Computed values

Crystal & Space group & Theory & Result \\
\hline
Mn7Cu2Bi8 & P-3m1 & r2SCAN+rVV10 & formation energy from the elements 0.01 eV per atom \\
Ac2CoMnO6 & C2/m & r2SCAN+U & crystal density 8.96 g/cm^3; ΔE vs. competing phases -66 meV/atom \\
CsNbMoTcS3 & P21/m & r2SCAN+rVV10 & cell volume per atom 23.6 Å³ per atom \\
Sc2RhAl3 & P6_3/mmc & r²SCAN & crystal density 4.43 g/cm^3; ΔE vs. competing phases -30 meV/atom; cohesion energy 4.86 eV per atom; D(E_F) 0.32 per eV per atom \\
Mn3Ac2O9 & P-3m1 & r²SCAN & net spin moment 0.00 μ_B/atom \\
U3MnSb5 & P6_3/mcm & PBE & cell volume per atom 24.5 Å³ per atom \\
CuInF6 & Pnn2 & r²SCAN & calculated bandgap 2.09 eV \\
KCrF4 & P4/mmm & r2SCAN+U & maximum magnetic moment on an individual atom 2.37 μB; net magnetization 0.00 T; FM stabilisation energy against the most favourable competing order -37 meV per magnetic atom \\
Mo2MnBe3 & P63/mmc & r²SCAN & net spin moment 0.00 μ_B/atom \\
Ac2FeAlO6 & Fm-3m & r2SCAN+U & calculated min. direct gap 2.57 eV \\
SrCuO2 & Cmcm & r²SCAN & maximum magnetic moment on an individual atom 0.56 μB; net magnetization 0.00 T; FM stabilisation energy against the most favourable competing order -10.3 meV per magnetic atom \\
mercury(II) bromide iodide & P2_1/m & r2SCAN+D4 & formation energy from the elements -0.43 eV per atom \\